First-principles data

1. amorphous InGaZnO₄ generated with a cooling rate of 3 K/ps, Ga atom (neighbours O at 1.80, 1.81 and 1.88 Å; nearest metal In at 2.93 Å; 1.71 Å from the defect) with the most spin in its sphere at an O vacancy (charge +1; the missing O was bonded to 2 In and 1 Ga; nearest metals Ga at 1.7 Å, In at 1.9 Å, In at 2.4 Å, Zn at 3.2 Å and Zn at 3.3 Å): HSE06 on r2SCAN geometries (remark: a learned potential made the glass; this form is never the stable one in HSE06) s-orbital spin population in the atom's PAW sphere 0.061 electrons, p spin population ρ_p inside the atom's PAW sphere 0.101 electrons, d spin density integrated over the atom's PAW sphere 0.015 electrons